Formula, Space group, Method, "E_rel (reference: P4mm ordering, 29% unlike pairs) [meV atom⁻¹]"
SnCdPb₂Te₄, "Imm2, #44", PBEsol, -2.240